asymmetric 27.8° grain boundary (2 -8 7)/(-10 4 1) (Σ13) in fcc Ir by PBEsol + Landauer transport (remark: the same calculation in r2SCAN missed its lab check) → specific resistance 0.539 fΩ m², mean electron reflection probability (incident from the (2 -8 7) grain) 51.8 %, mean electron reflection probability (incident from the (-10 4 1) grain) 52.8 %, Landauer conductance per area 0.9699 ×10¹⁵ S/m²
diamond cubic Si in Fd-3m, interstitial Ir, charge 0, spin 1/2, about Cs symmetry, nucleus: Si with 4 Si at 2.33 to 2.52 Å and 1 Ir at 2.44 Å, 3.96 Å from the atom with the most spin, mean of 2 alike by r2SCAN on HSE06 geometries → net spin on the atom (in its Voronoi cell) 0.025 electrons